Calculated properties

Formula & Symmetry & System & Functional & Remark & Result \\
\hline
ordered PbS0.5Te0.5 & P1 & Se at the S position (site 2 of 3), sublattice concentration 1/6 & SevenNet-l3i5 (machine-learned potential) & - & substitution energy -0.10 eV \\
Th2NAsO & P3m1 & neutral N vacancy, 30-atom simulation cell & HSE06 & doubtful & calculated widest gap near the Fermi level 0.467 eV \\
Sn4AsSeS2 & P2/m & neutral S-on-As antisite, 32-atom cell, from the pure elements & HSE06 & doubtful: it includes the strain energy of another functional's geometry & formation energy -0.96 eV \\
Al4Au2YSi & P4/nmm & In at the Au position (5-fold site), sublattice concentration 1/8 & vdW-DF-cx & - & density of states within about 0.4 eV of the Fermi level 0.253 states/eV per atom \\